DFT results

## solid Ru(C11H17)(C7H5F6) (C11H17 has SMILES CCc1c(C)c(C)[c-](C)c1C, C7H5F6 has SMILES C=C(C=C([CH2-])C(F)(F)F)C(F)(F)F), molecular solid, SG P21, 2 f.u./primitive cell
rev-vdW-DF2 results
lowest zone-center optical phonon frequency: 11 cm⁻¹